DFT results

Formula; Symmetry; Functional; Density of states within about 0.2 eV of the Fermi level [states/eV per atom]
BaAgF6; C2/m; r²SCAN; 0.403